Computed values

## NbPt (P4/mmm)
r2SCAN results
heat of formation: -0.71 eV/atom

## Ba$_{2}$CoNpO$_{6}$ (Fm$\bar{3}$m)
r2SCAN+U results
heat of formation: -2.97 eV/atom

## Pd$_{4}$GeSe$_{8}$ (R$\bar{3}$m)
r2SCAN results
heat of formation: -0.26 eV/atom

## Sc2OCl2 (C2/m)
r2SCAN+rVV10 results
heat of formation: -2.69 eV/atom

## Cd$_{3}$PCl$_{3}$ (Pnma)
r2SCAN+rVV10 results
heat of formation: -0.97 eV/atom

## PtIr$_{2}$Te$_{6}$ (C2/m)
r2SCAN+rVV10 results
heat of formation: -0.32 eV/atom

## V$_{4}$Mo$_{3}$Sn (P4/mmm)
r2SCAN results
heat of formation: -0.09 eV/atom

## Mn$_{3}$Al$_{5}$ (I4/mmm)
r2SCAN results
heat of formation: -0.28 eV/atom

## Nb$_{3}$AuC$_{2}$ (P6$_{3}$/mmc)
r2SCAN results
heat of formation: -0.52 eV/atom

## CuMnBr4 (P2)
r2SCAN+U+rVV10 results
heat of formation: -0.79 eV/atom

## La$_{5}$BiTe$_{4}$ (I4/mmm)
r2SCAN+rVV10 results
heat of formation: -1.74 eV/atom

## La$_{11}$Fe$_{4}$Ge$_{6}$ (C2/m)
r2SCAN results
heat of formation: -0.57 eV/atom

## RbLiB2Br8 (R-3)
r2SCAN+rVV10 results
heat of formation: -1.00 eV/atom

## La$_{14}$Ru$_{3}$Pt$_{6}$ (P3m1)
r2SCAN results
heat of formation: -0.79 eV/atom

## AcMgAgP2 (P3m1)
r2SCAN results
heat of formation: -1.01 eV/atom

## Ba$_{2}$Au$_{5}$Sn$_{3}$ (Ibam)
r2SCAN results
heat of formation: -0.61 eV/atom

## iron(II) selenate (Pmn2$_{1}$)
r2SCAN+U results
heat of formation: -1.07 eV/atom

## CsTaNiS$_{3}$ (P2$_{1}$/m)
r2SCAN results
heat of formation: -1.17 eV/atom

## AgNb$_{3}$O$_{8}$ (P2$_{1}$/c)
r2SCAN results
heat of formation: -2.56 eV/atom

## MgRhCuAu (F$\bar{4}$3m)
r2SCAN results
heat of formation: -0.29 eV/atom

## CeNiAsO (P4/nmm)
r2SCAN results
heat of formation: -2.04 eV/atom

## C$_{15}$H$_{17}$ClN$_{2}$ (P$\bar{1}$)
r2SCAN+rVV10 results
heat of formation: -0.06 eV/atom

## C$_{30}$H$_{26}$MnN$_{4}$O$_{4}$S$_{2}$ (P$\bar{1}$)
r2SCAN+rVV10 results
heat of formation: -0.13 eV/atom

## CsHSeO$_{3}$ (P$\bar{1}$)
r2SCAN results
heat of formation: -1.29 eV/atom